* SnSb2Te4 [#166], at 4.5 GPa: r²SCAN+rVV10 change in volume -9.131 %
* ZrRhGa [#62]: HSE06 density of states within about 0.4 eV of the Fermi level 0.355 states/eV per atom, energy relative to the P-62m structure 39.13 meV/atom
* TaZn3 [#139]: HSEsol volume 14.8 Å³/atom
* FePdNi [Imm2]: EAM (force field) bulk modulus 156 GPa
* Sr3Bi2S4Te2 [#166]: HSE06+D3(BJ) volume 27.8 Å³/atom
* FeZn12 [#204]: HSE12s theoretical band gap 0.00 eV
* CoNi [Pmma], at 5 GPa: MACE-MPA-0 (machine-learned potential) volume 10.7 Å³/atom
* ReRu3Co2 [#38]: PBEsol energy of formation -0.01 eV/atom
* Al6N5As [#146], +0.5% biaxial strain in the (0001) plane: HSE06 mean electron mass 0.26 m_e
* Ti2MnPd2CoAl2 [#115]: PBEsol+SOC density of states within about 0.2 eV of the Fermi level 0.618 states/eV per atom, largest orbital moment on one atom, in size 0.007 μB
* Cu2MnHfS4 [#42]: mBEEF largest spin moment on one atom 4.276 μB
* InB3P3As [#8], +1% biaxial strain in the (001) plane: HSE06 theoretical band gap 0.69 eV